| Crystal | System | Method | Remark | Energy of the transition state relative to the neutral passivated site alone and a free H atom [eV] |
|---|---|---|---|---|
| an As dangling bond (backed by two Ga and one Al) near the interface of Al2O3 on As-terminated GaAs(001) | 1.0 Å into the GaAs from interface 2, the lower As-terminated (001) face of GaAs against Al2O3, total charge 0, reaction: among the atoms of As• + HF, a step that breaks As-H and Al-F and forms As-H and Al-F | r²SCAN+rVV10 | one path at one site in one model; a more direct path may be much lower; an end point may not be fully relaxed; more than one step, with one saddle converged; not checked against measurements | -1.17 |